GaS (gallium sulfide) (R-3m), H at an interstitial site
functional: r2SCAN+rVV10 with HSE06 band edges
transition level above valence band (+1/-1): 1.17 eV
transition level below conduction band (+1/-1): 1.25 eV

cassiterite (SnO2), Sb at the Sn position
functional: HSE06 hybrid DFT
remark: shallow levels aren't counted
only stable charge: 1 e